DFT results

DFT-r2SCAN gives chalcopyrite GaAgSe2 a density of 5.60 g/cm³, an energy above competing phases of -39 meV/atom and a cohesive energy of 3.23 eV/atom. Measurements on it find a density of 5.84 g/cm³ (chalcopyrite, X-ray) and a cohesive energy of 3.651 eV per atom (mass spectrometry). DFT-r2SCAN predicts that cubic Be5Co3 (Im-3m) has a density of 5.54 g/cm³, an energy above competing phases of -2 meV/atom, a cohesive energy of 4.36 eV/atom and a states at Fermi level of 0.28 per eV per atom. r²SCAN+rVV10 gives monoclinic Tl2Te5 (C2/m) a density of 7.07 g/cm³, an energy above competing phases of 11 meV/atom and a cohesive energy of 2.58 eV/atom. DFT-r2SCAN predicts that monoclinic Sc3LaTe6 (P21/m) has a density of 5.67 g/cm³, an energy above competing phases of 36 meV/atom and a cohesive energy of 4.48 eV/atom. DFT-r2SCAN gives hexagonal Zn3Ni2La (P6/mmm) a density of 7.76 g/cm³, an energy above competing phases of 14 meV/atom, a cohesive energy of 3.30 eV/atom and a states at Fermi level of 0.67 per eV per atom. r²SCAN+rVV10 gives Ag4Sn3Se8 (P4132) a density of 6.73 g/cm³, an energy above competing phases of 1 meV/atom and a cohesive energy of 3.30 eV/atom. r²SCAN+rVV10 gives monoclinic GaAgSeS (Cc) a density of 5.27 g/cm³, an energy above competing phases of 3 meV/atom and a cohesive energy of 3.56 eV/atom. r²SCAN+rVV10 gives monoclinic Sr3P2 (C2/m) a density of 3.35 g/cm³, an energy above competing phases of -26 meV/atom and a cohesive energy of 3.86 eV/atom. In experiments on Sr3P2 (phase not stated), the density is 2.68 g/cm³.